AgFeSeO4 [R-3]
functional: a learned potential, on a structure that the potential relaxed and DFT didn't
volume after relaxation with a machine-learning interatomic potential instead of DFT: 15.56 Å^3/atom
E_f (MLIP energy and geometry, not DFT-relaxed): -0.952 eV per atom
energy relative to competing phases from a machine-learning potential, on a geometry optimized with the potential but not with DFT: 142 meV atom⁻¹

Li2GaAlTe4 [I-4]
functional: r²SCAN+rVV10
modulus of rigidity: 14 GPa
Young's modulus (Y): 37 GPa

CaMgRh2O5 [C2/m]
functional: r2SCAN
D_calc: 5.59 g/cm³
energy above the convex hull of competing phases: 97 meV atom⁻¹
E_coh: 5.07 eV per atom

SrLuAgTe3 [Cmcm]
functional: r²SCAN+rVV10
D_calc: 6.99 g/cm³
energy above the convex hull of competing phases: 18 meV atom⁻¹
E_coh: 4.22 eV per atom

Fe2Ga2Te5 [P4]
functional: r²SCAN+rVV10
computed Eg^dir: 0.21 eV

EuNi3N3 [R-3]
functional: r2SCAN
average volume per atom: 13.1 Å^3/atom

BeAlO(PO4) [Pnma]
functional: HSE06
average volume per atom: 9.4 Å^3/atom

K3Ir2O6F3 [R-3c]
functional: r2SCAN
D_calc: 5.17 g/cm³
energy above the convex hull of competing phases: 185 meV atom⁻¹
E_coh: 4.09 eV per atom